Within hybrid DFT (HSE06), CsKAgAs in Ama2 is found to have a formation enthalpy of -0.41 eV per atom.

Sc3AsS2Se4 in Cm was studied in DFT (LDA), where its effective mass of electrons equals 0.65 m_e.

Within hybrid DFT (HSE06), Cd2Hg3STe4 in Cm is found to have a calculated Eg of 0.38 eV.

Within hybrid DFT (HSE06), Mn2As5P3 in P1 is found to have a calculated Eg of 1.19 eV.

Within DFT (LDA), hafnium tin carbide MAX phase is found to have a density of electronic states g(E) within roughly 0.2 eV on either side of the Fermi level of 0.372 states/eV per atom.

Cd2Zn4S3Se3 in P3m1 (+1% biaxial strain in the (10-10) plane) was studied in WC, where its calculated Eg equals 0.47 eV.

InGa2Al2P5 in R3m was studied in DFT-PBEsol, where its bulk modulus B equals 81 GPa.

Within DFT (r2SCAN), Sr2CrO2Cl2 in I4/mmm (with the lattice vectors of Sr2CoO2Cl2) is found to have a magnetic moment per atom of 0.57 μB/atom.